Calculated properties

| Formula | Case | Functional | Remark | Result |
|---|---|---|---|---|
| W(110) (clean surface) | reaction SiH3(NiPr2) → SiH2(NiPr2)* + H* (SiH3(NiPr2) = (diisopropylamino)silane) at a full inhibitor layer of aniline (bound by aniline → C6H6N* + ½ H2; 2.7 per nm²), in-plane cell area 1.48 nm², pressure of the gas 10 Pa | transition-state theory on rev-vdW-DF2//r2SCAN+rVV10 | not checked against measurements; a higher saddle may lie on the way; an unconfirmed saddle; with estimated vibrations | Arrhenius parameter Ea for the rate constant from the adsorbed state at 250 °C 0.26 eV; lg(k/s⁻¹) for the reaction starting from the adsorbed state, 250 °C 10.5; log kb (base 10, backward reaction, s⁻¹) at 250 °C 10.6; log10 of the reaction probability at 250 °C 0.0 |
| amorphous MoO3 with 4.1 OH per nm² (a model of molybdenum's native oxide) | reaction Mo(MeCp)(CO)2(NO) → Mo(MeCp)(CO)(NO)* + CO (Mo(MeCp)(CO)2(NO) = dicarbonyl(methylcyclopentadienyl)(nitrosyl)molybdenum), 1.46 nm² cell, gas at 10 Pa | transition-state theory on rev-vdW-DF2//r2SCAN+rVV10 | this method missed its lab check on sticking probabilities; an upper limit; from a constrained structure, not a true saddle; one patch of a glass that a learned potential made; with estimated vibrations | Arrhenius parameter Ea for the rate constant from the adsorbed state at 250 °C 0.61 eV; lg(k/s⁻¹) for the reaction starting from the adsorbed state, 250 °C 6.0; log10 of the reaction probability at 250 °C -5.5 |
| amorphous WO₃ with 4.1 OH/nm² (model of the native oxide on W) | reaction C2H3O2* + H2 → AcOH + H* at a full inhibitor layer of acetic acid (bound by AcOH + OH* → C2H3O2* + H2O; 3.4 per nm²), in-plane cell area 1.46 nm², pressure of the gas 10 Pa | transition-state theory on rev-vdW-DF2//r2SCAN+rVV10 | r2SCAN+rVV10 missed its lab check on layers' densities and losses; from a constrained structure, not a true saddle; one patch of a glass that a learned potential made; the reference surface relaxed to a lower form; with estimated vibrations | Arrhenius parameter Ea for the rate constant from the adsorbed state at 250 °C 1.07 eV; lg(k/s⁻¹) for the reaction starting from the adsorbed state, 250 °C 1.4; log10 of the reaction probability at 250 °C -11.1 |
| bare amorphous HfO2 | reaction RuCp2 → Ru(C5H5)* + C5H5* (RuCp2 = bis(cyclopentadienyl)ruthenium), 1.19 nm² cell, gas at 10 Pa | transition-state theory on rev-vdW-DF2//r2SCAN+rVV10 | this method missed its lab check on sticking probabilities; an approximate top, which may be no true saddle; one patch of a glass that a learned potential made | Arrhenius parameter Ea for the rate constant from the adsorbed state at 250 °C 1.84 eV; lg(k/s⁻¹) for the reaction starting from the adsorbed state, 250 °C -4.8; log kb (base 10, backward reaction, s⁻¹) at 250 °C 0.7; log10 of the forward rate per site in s⁻¹ at 250 °C, ignoring the reverse reaction -9.1 |
| monoclinic ZrO₂(1̄11), hydroxylated (4.5 bridging OH per nm²) | reaction O-H* + MoCl5 → O-MoCl4* + HCl at a full inhibitor layer of ethanol (bound by EtOH + OH* → C2H5O* + H2O; 4.5 per nm²), less one molecule per cell,, in-plane cell area 1.33 nm², pressure of the gas 10 Pa | transition-state theory on rev-vdW-DF2//r2SCAN+rVV10 | not checked against measurements; with estimated vibrations | Arrhenius parameter Ea for the rate constant from the adsorbed state at 400 °C 0.20 eV; lg(k/s⁻¹) for the reaction starting from the adsorbed state, 400 °C 12.1; log kb (base 10, backward reaction, s⁻¹) at 400 °C 8.3; log10 of the reaction probability at 400 °C 0.0 |
| H-capped germanium (100)-(2×1) surface, one H on each atom of the dimers | reaction Ge-H* + Hf(NMe2)4 → Ge-Hf(NMe2)3* + HNMe2 (Hf(NMe2)4 = tetrakis(dimethylamido)hafnium), in-plane cell area 1.28 nm², pressure of the gas 10 Pa | transition-state theory on r2SCAN+rVV10 | this method missed its lab check on sticking probabilities | Arrhenius parameter Ea for the rate constant from the adsorbed state at 250 °C 0.28 eV; log10 of the pre-exponential factor for the reaction from the adsorbed state in s⁻¹ at 250 °C 12.6; lg(k/s⁻¹) for the reaction starting from the adsorbed state, 250 °C 9.9; log kb (base 10, backward reaction, s⁻¹) at 250 °C 11.0; log10 of the reaction probability at 250 °C -3.3 |
| a-Si₃N₄ with an areal density of 4.3 per nm² for NH₂ and 4.3 per nm² for NH | reaction N-H* + Hf(NMe2)4 → N-Hf(NMe2)3* + HNMe2 (Hf(NMe2)4 = tetrakis(dimethylamido)hafnium) at a full inhibitor layer of phenol (bound by phenol → C6H5O* + H*; 1.7 per nm²), in-plane cell area 1.16 nm², pressure of the gas 10 Pa | transition-state theory on optB88-vdW//r2SCAN+rVV10 | not checked against measurements; its edge-sharing tetrahedra may be unusually reactive; one patch of a glass that a learned potential made; the slab has a lower form; with estimated vibrations | Arrhenius parameter Ea for the rate constant from the adsorbed state at 250 °C 0.85 eV; lg(k/s⁻¹) for the reaction starting from the adsorbed state, 250 °C 2.4; log kb (base 10, backward reaction, s⁻¹) at 250 °C 10.8; log10 of the reaction probability at 250 °C -4.2 |
| Si-CH₃-terminated amorphous SiO₂ (4.1 groups per nm²) | reaction RuCp2 → Ru(C5H5)* + C5H5* (opening one of the surface's Si-O bonds; RuCp2 = bis(cyclopentadienyl)ruthenium), in-plane cell area 1.45 nm², pressure of the gas 10 Pa | transition-state theory on r2SCAN+rVV10 | this method missed its lab check on sticking probabilities; may include the release of crowding strain; one patch of a glass that a learned potential made; the saddle may be that of another motion; the slab may have a lower form | Arrhenius parameter Ea for the rate constant from the adsorbed state at 250 °C 4.62 eV; log10 of the pre-exponential factor for the reaction from the adsorbed state in s⁻¹ at 250 °C 12.5; lg(k/s⁻¹) for the reaction starting from the adsorbed state, 250 °C -32.0; log kb (base 10, backward reaction, s⁻¹) at 250 °C 10.1; log10 of the forward rate per site in s⁻¹ at 250 °C, ignoring the reverse reaction -39.9 |
| OH-terminated amorphous Al₂O₃ (7.2 OH nm⁻²) | reaction O-H* + MoO2Cl2 → O-MoO2Cl* + HCl at a full inhibitor layer of (dimethylamino)dimethyl(3,3,3-trifluoropropyl)silane (bound by SiMe2(C2H4CF3)(NMe2) + H* → SiC5H10F3* + C2H7N; 1.8 per nm²), in-plane cell area 1.11 nm², pressure of the gas 10 Pa | transition-state theory on r2SCAN+rVV10 | not checked against measurements; from a constrained structure, not a true saddle; one patch of a glass that a learned potential made; the slab has a lower form; with estimated vibrations | Arrhenius parameter Ea for the rate constant from the adsorbed state at 400 °C 0.73 eV; log10 of the pre-exponential factor for the reaction from the adsorbed state in s⁻¹ at 400 °C 10.5; lg(k/s⁻¹) for the reaction starting from the adsorbed state, 400 °C 5.1; log10 of the reaction probability at 400 °C -9.1 |
| bare Co(0001) | reaction [C4H9S]* + MoCl5 → Cl* + [C4H9S]MoCl4 at a full inhibitor layer of butanethiol (bound by BuSH → C4H9S* + ½ H2; 6.1 per nm²), 1.47 nm² cell, gas at 10 Pa | transition-state theory on r2SCAN+rVV10 | not checked against measurements; a higher saddle may lie on the way; an inhibitor lifts off the surface, over an unknown barrier; from a constrained structure, not a true saddle; includes a rearrangement of the surface; the adsorbed precursor is ionized, so this holds only at about one per cell; the top may be a constrained point on the way into the layer; with estimated vibrations | Arrhenius parameter Ea for the rate constant from the adsorbed state at 400 °C 2.15 eV; log10 of the pre-exponential factor for the reaction from the adsorbed state in s⁻¹ at 400 °C 12.1; lg(k/s⁻¹) for the reaction starting from the adsorbed state, 400 °C -4.0 |
| bare Cu(111) | reaction [C4H9S]* + TiI4 → I* + [C4H9S]TiI3 at a full inhibitor layer of butanethiol (bound by BuSH → C4H9S* + ½ H2; 6.1 per nm²), 1.48 nm² cell, gas at 10 Pa | transition-state theory on r2SCAN+rVV10 | not checked against measurements; a higher saddle may lie on the way; an inhibitor lifts off the surface, over an unknown barrier; from a constrained structure, not a true saddle; includes a rearrangement of the surface; the top may be a constrained point on the way into the layer; with estimated vibrations | Arrhenius parameter Ea for the rate constant from the adsorbed state at 400 °C 2.64 eV; log10 of the pre-exponential factor for the reaction from the adsorbed state in s⁻¹ at 400 °C 13.1; lg(k/s⁻¹) for the reaction starting from the adsorbed state, 400 °C -6.6; log kb (base 10, backward reaction, s⁻¹) at 400 °C -4.8; log10 of the reaction probability at 400 °C -20.4 |
| OH-covered wurtzite CoO(0001) (5.7 bridging OH/nm²) as a model for the native oxide on Co | reaction Hf(NO3)4 → Hf(NO3)3* + NO3*, in-plane cell area 1.40 nm², pressure of the gas 10 Pa | transition-state theory on HSE06-D3(BJ)//r2SCAN+rVV10 | r2SCAN+rVV10 missed its lab check on sticking probabilities; a lower path may exist; includes a rearrangement of the surface; the adsorbed molecule has a nearly broken bond | Arrhenius parameter Ea for the rate constant from the adsorbed state at 250 °C 0.92 eV; lg(k/s⁻¹) for the reaction starting from the adsorbed state, 250 °C 2.4; log10 of the forward rate per site in s⁻¹ at 250 °C, ignoring the reverse reaction 2.4 |
| (2×2)-O/Ru(0001) with 1/4 ML of O at hcp sites | reaction O-[C3H9Si]* + Hf(NMe2)4 → O-Hf(NMe2)3* + [C3H9Si]NMe2 (Hf(NMe2)4 = tetrakis(dimethylamido)hafnium) at a full inhibitor layer of (dimethylamino)trimethylsilane (bound by SiMe3(NMe2) → SiC3H9* + C2H6N*; 1.1 per nm²), in-plane cell area 1.76 nm², pressure of the gas 10 Pa | transition-state theory on optB88-vdW//r2SCAN+rVV10 | not checked against measurements; a higher saddle may lie on the way; an unconfirmed saddle; with estimated vibrations | Arrhenius parameter Ea for the rate constant from the adsorbed state at 250 °C 0.93 eV; lg(k/s⁻¹) for the reaction starting from the adsorbed state, 250 °C 0.7; log kb (base 10, backward reaction, s⁻¹) at 250 °C -5.1; log10 of the reaction probability at 250 °C -8.1 |
| OH/H-terminated Si(100)-(2×1) (one of each per dimer, all OH on the same side of the dimer row) | reaction Ru(tmm)(CO)3 → Ru(tmm)(CO)2* + CO (Ru(tmm)(CO)3 = tricarbonyl(trimethylenemethane)ruthenium), in-plane cell area 1.18 nm², pressure of the gas 10 Pa | transition-state theory on HSE06-D3(BJ)//r2SCAN+rVV10 | r2SCAN+rVV10 missed its lab check on sticking probabilities | Arrhenius parameter Ea for the rate constant from the adsorbed state at 250 °C 1.74 eV; lg(k/s⁻¹) for the reaction starting from the adsorbed state, 250 °C -3.7; log kb (base 10, backward reaction, s⁻¹) at 250 °C 7.8; log10 of the reaction probability at 250 °C -16.2 |
| bare TiN(100) | reaction Mo(cht)(CO)3 → C10H7MoO3* + H* (by C-H scission, on the surface's metal atoms; Mo(cht)(CO)3 = tricarbonyl(cycloheptatriene)molybdenum) at a full inhibitor layer of pyridine (bound by pyridine → C5H4N* + ½ H2; 4.5 per nm²), 1.78 nm² cell, gas at 10 Pa | transition-state theory on rev-vdW-DF2//r2SCAN+rVV10 | not checked against measurements; a higher saddle may lie on the way; its electronic state is in doubt; with estimated vibrations | Arrhenius parameter Ea for the rate constant from the adsorbed state at 250 °C 3.13 eV; lg(k/s⁻¹) for the reaction starting from the adsorbed state, 250 °C -19.4 |
| bare TaN(100), cubic phase, distorted | reaction [C5H14NSi]* + HfCl4 → Cl* + [C5H14NSi]HfCl3* at a full inhibitor layer of (dimethylamino)trimethylsilane (bound by SiMe3(NMe2) → SiC5H14N* + ½ H2; 1.9 per nm²), in-plane cell area 1.54 nm², pressure of the gas 10 Pa | transition-state theory on rev-vdW-DF2//r2SCAN+rVV10 | not checked against measurements; an upper limit; from a constrained structure, not a true saddle; its electronic state is in doubt; other bonds change too; the ideal slab's distortion is peculiar to this cell; the true top may be higher; with estimated vibrations | Arrhenius parameter Ea for the rate constant from the adsorbed state at 250 °C 3.90 eV; lg(k/s⁻¹) for the reaction starting from the adsorbed state, 250 °C -24.4; log10 of the reaction probability at 250 °C -22.3 |